formula	symmetry	method	remark	result	measured
CuMg₄O₅	#139	HSE	-	electronic permittivity 3.52; refractive index 1.88; birefringence 0.013; reflectance below the gap 0.093; electronic polarisability 10.1 Å³ per formula unit	-
shannonite (dilead oxycarbonate)	-	HSE	-	electronic permittivity 3.91; refractive index 1.98; birefringence 0.153; reflectance below the gap 0.108; electronic polarisability 13.2 Å³ per formula unit	-
SiO2	P21/c	r²SCAN	-	electronic permittivity 2.21; ionic permittivity 1.75; refractive index 1.49; birefringence 0.004; reflectance below the gap 0.038; electronic polarisability 2.93 Å³ per formula unit	SiO2 (amorphous): refractive index = 1.46 (infrared); SiO2 (phase not stated): electronic permittivity = 2.37; SiO2 (quartz (amethyst), P3121): size of the birefringence = 0.009 (single crystal)
BaMgCoF₆	#15	HSE	-	electronic permittivity 2.07; refractive index 1.44; birefringence 0.001; reflectance below the gap 0.032; electronic polarisability 8.63 Å³ per formula unit	-
Bi₃Ga₅O₁₂	#230	r²SCAN	-	electronic permittivity 4.99; ionic permittivity 48.8; refractive index 2.23; birefringence 0.000; reflectance below the gap 0.145; electronic polarisability 33.5 Å³ per formula unit	-
W₃MoSe₄S₄	#187	r²SCAN and r²SCAN+rVV10	-	electronic permittivity 11.6; ionic permittivity 0.13; refractive index 3.40; birefringence 1.344; reflectance below the gap 0.298; electronic polarisability 43.1 Å³ per formula unit	-
YBiO₃	#161	r²SCAN	-	electronic permittivity 4.87; ionic permittivity 19.3; refractive index 2.21; birefringence 0.035; reflectance below the gap 0.142; electronic polarisability 10.7 Å³ per formula unit	-
Cd₃BeTe₄	#121	HSE	-	electronic permittivity 7.09; refractive index 2.66; birefringence 0.025; reflectance below the gap 0.206; electronic polarisability 39.7 Å³ per formula unit	-
6H-Ba₃NdRu₂O₉	-	r²SCAN and PBEsol+U	has imaginary modes	electronic permittivity 7.16; refractive index 2.68; birefringence 0.705; reflectance below the gap 0.208; electronic polarisability 36.7 Å³ per formula unit; highest polar longitudinal frequency 715 cm-1	-
BiAlTe3	P21/m	r²SCAN and r²SCAN+rVV10	-	electronic permittivity 10.4; ionic permittivity 13.9; refractive index 3.22; birefringence 0.893; reflectance below the gap 0.277; electronic polarisability 33.2 Å³ per formula unit	-
SrBi₆V₄O₂₀	#2	HSE	-	electronic permittivity 4.69; refractive index 2.17; birefringence 0.102; reflectance below the gap 0.136; electronic polarisability 60.9 Å³ per formula unit	-
KErS₂	#166	HSE	-	electronic permittivity 4.35; refractive index 2.09; birefringence 0.225; reflectance below the gap 0.124; electronic polarisability 12.5 Å³ per formula unit	-
Na3As-type rubidium antimonide	-	HSE	-	electronic permittivity 5.99; refractive index 2.45; birefringence 0.147; reflectance below the gap 0.176; electronic polarisability 28.6 Å³ per formula unit	-
Ba₄AlSbO₈	#65	HSE	-	electronic permittivity 3.75; refractive index 1.94; birefringence 0.009; reflectance below the gap 0.102; electronic polarisability 24.5 Å³ per formula unit	-
Zn3MnSe4	I-42m	r²SCAN and PBEsol+U	-	electronic permittivity 7.05; ionic permittivity 2.99; refractive index 2.66; birefringence 0.005; reflectance below the gap 0.205; electronic polarisability 29.8 Å³ per formula unit	-
BaCa₆O(AsO₄)₄	#166	r²SCAN	has imaginary modes	electronic permittivity 3.11; refractive index 1.76; birefringence 0.006; reflectance below the gap 0.076; electronic polarisability 38.8 Å³ per formula unit; highest polar longitudinal frequency 920 cm-1	-
UV₃O₁₀	#2	r²SCAN+U and PBEsol+U	-	electronic permittivity 7.33; ionic permittivity 45.8; refractive index 2.71; birefringence 0.370; reflectance below the gap 0.212; electronic polarisability 27.6 Å³ per formula unit	-
Ag3CrO4Cl	P4/nmm	r²SCAN	has imaginary modes	electronic permittivity 5.55; refractive index 2.36; birefringence 0.057; reflectance below the gap 0.163; electronic polarisability 20.5 Å³ per formula unit; highest polar longitudinal frequency 917 cm-1	-
ilmenite-type MnVO₃	#2	HSE	-	electronic permittivity 5.80; refractive index 2.41; birefringence 0.368; reflectance below the gap 0.171; electronic polarisability 7.79 Å³ per formula unit	-
CdZnO₂	#33	HSE	-	electronic permittivity 4.23; refractive index 2.06; birefringence 0.016; reflectance below the gap 0.119; electronic polarisability 6.85 Å³ per formula unit	-
AgNb2O6	P21/c	HSE	-	electronic permittivity 6.59; refractive index 2.57; birefringence 0.334; reflectance below the gap 0.193; electronic polarisability 17.4 Å³ per formula unit	-
Mg₄Te₃S	#31	r²SCAN and r²SCAN+rVV10	-	electronic permittivity 4.77; ionic permittivity 2.48; refractive index 2.18; birefringence 0.032; reflectance below the gap 0.138; electronic polarisability 32.2 Å³ per formula unit	-
β-MoO3	P21/c	HSE	-	electronic permittivity 4.87; refractive index 2.21; birefringence 0.431; reflectance below the gap 0.142; electronic polarisability 7.32 Å³ per formula unit	MoO3 (Pnma): electronic permittivity = 5.7, refractive index = 2.3
In(SeO₃)F	#11	HSE	-	electronic permittivity 2.96; refractive index 1.72; birefringence 0.226; reflectance below the gap 0.070; electronic polarisability 8.50 Å³ per formula unit	-
AgFe(SeO₄)₂	#12	HSE	-	electronic permittivity 3.46; refractive index 1.86; birefringence 0.063; reflectance below the gap 0.091; electronic polarisability 17.7 Å³ per formula unit	-
La₃MnGaSe₇	#173	HSE	-	electronic permittivity 7.42; refractive index 2.72; birefringence 0.028; reflectance below the gap 0.214; electronic polarisability 50.0 Å³ per formula unit	-
Ba₂LaWO₆	#12	HSE	-	electronic permittivity 4.56; refractive index 2.13; birefringence 0.090; reflectance below the gap 0.131; electronic polarisability 20.8 Å³ per formula unit	-
MnBr2·2H2O	C2/m	HSE	-	electronic permittivity 2.97; refractive index 1.72; birefringence 0.143; reflectance below the gap 0.070; electronic polarisability 12.2 Å³ per formula unit	-
HfSn₂F₈	#12	r²SCAN and r²SCAN+rVV10	-	electronic permittivity 2.77; ionic permittivity 10.0; refractive index 1.66; birefringence 0.058; reflectance below the gap 0.062; electronic polarisability 16.2 Å³ per formula unit	-
MgCdGe₂P₄	#82	HSE	-	electronic permittivity 8.85; refractive index 2.97; birefringence 0.037; reflectance below the gap 0.247; electronic polarisability 30.7 Å³ per formula unit	-
AgPtAuF₆	#163	HSE	-	electronic permittivity 3.42; refractive index 1.85; birefringence 0.123; reflectance below the gap 0.089; electronic polarisability 14.1 Å³ per formula unit	-
lanthanum orthoantimonate (LaSbO₄)	#14	r²SCAN	-	electronic permittivity 3.75; ionic permittivity 11.5; refractive index 1.94; birefringence 0.061; reflectance below the gap 0.102; electronic polarisability 10.2 Å³ per formula unit	-